DFT results

| crystal | theory | remark | V_Au formation energy [eV] | energy required to form an Au self-interstitial [eV] |
|---|---|---|---|---|
| Au self-diffusion along the Σ11 (113)[1-10] symmetric tilt grain boundary in fcc Au | RPBE | the same calculation in r2SCAN missed its lab check | 0.31 | 1.52 |